## Ni-Au-In compound Ni3AuIn2 [P-6m2], neutral Au-on-In antisite defect (9-fold site), 36 atoms per supercell, pure elements as reference
PET-OMat-S (machine-learned potential) results
energy of formation: 0.80 eV